[r2SCAN+D3(BJ)] fluorite-type silica (remark: doubtful: it includes the strain energy of another functional's geometry): energy relative to the P6222 phase = 1259 meV per atom
[PET-OMAD-S (machine-learned potential)] tin dioxide (space group No. 152): energy relative to the P6222 phase = -102.8 meV per atom
[MACE-MPA-0 (machine-learned potential)] tungsten disilicide (space group No. 191): energy relative to the P6222 phase = 593.1 meV per atom
[LDA] carbon dioxide (space group No. 152): energy relative to the P6222 phase = -177.6 meV per atom